Calculated properties

formula; case; theory; remark; result
dissociative electron ionisation of an isolated RhOBr2 molecule giving neutral RhOBr, Br⁺ and 2 outgoing electrons; -; ωB97M-V//ωB97X-D3(BJ); not checked against measurements; thermochemical threshold energy at 0 K 13.83 eV
acetylacetonate ligand transfer to the Al/Ni-terminated NiAl(110) surface (AlH2(acac)* → AlH2* + acac*); acac: acetylacetonate; optB88-vdW//rev-vdW-DF2; the same calculation in rev-vdW-DF2 missed its lab check; "activation barrier from the adsorbed reactant 1.25 eV; energy of the transition state relative to the gas-phase reactant -0.60 eV"
gaseous Si(NHMe); name: (methylamido)silicon; binary-encounter-Bethe (BEB) theory on Hartree-Fock orbitals with an ωB97M-V threshold; not checked against measurements; "total electron-impact ionization cross section at 8 eV 0.472 Å²; total electron-impact ionization cross section at 10 eV 1.04 Å²; total electron-impact ionization cross section at 12 eV 1.78 Å²; total electron-impact ionization cross section at 15 eV 2.96 Å²; total electron-impact ionization cross section at 20 eV 4.85 Å²; total electron-impact ionization cross section at 30 eV 7.35 Å²"
reaction of HF(aq) with the low-k SiOCH model cluster Si(OH)2F-CH3 that cleaves the Si–C bond; plus 3 explicit H2O, etchant conc. 1 M, proceeding associatively on a path other than the lowest found; LC-ωPBE-D3(BJ)/SMD//B3LYP-D4; this method missed its lab check; Gibbs energy barrier at 25 °C (largest rise from the reactants or any minimum reached first) 153.8 kJ/mol